Computed values

When ZrCoSn (P-62m, No. 189) is calculated with r2SCAN, the Neel temperature is 356 K, the mean field temperature is 527 K, the Curie Weiss temperature is -215 K, the magnon bandwidth is 502 meV and the fastest magnon speed is 96 km/s.
We ran r2SCAN on CaGdAl3O7 (P2_1, No. 4) and found that its volume is 12.6 Å³/atom.
We ran r2SCAN on Y3Rh4Ge4 (Immm) and found that its width of hyperbolic range is 0.00 eV and its mean interband ε2 from 800 to 2500 nm is 32.
We ran r²SCAN+U on CsSrPuCl6 (P-31c, No. 163) and found that its calculated band gap is 2.05 eV.
We ran r²SCAN+rVV10 on C3H4LiN7O (P-1) and found that its formation energy is -0.21 eV/atom.
When V2Mn3Si (Cmmm) is calculated with r²SCAN + SOC, the bound on the energy product is 101 kJ/m³ and the spin magnetisation is 0.71 T.
We ran r2SCAN on Cr5P3 (P6_3/mcm, No. 193) and found that its mean Bader basin volume (Cr) is 9.9 Å³ and its mean Bader basin volume (P) is 15.2 Å³.
When Sc2HfZn6 (P6/mmm, No. 191) is calculated with r2SCAN, the elastic constant (C11) is 209 GPa, the elastic constant (C12) is 49.2 GPa, the elastic constant (C13) is 59.1 GPa, the elastic constant (C33) is 136 GPa and the elastic constant (C44) is 65.7 GPa.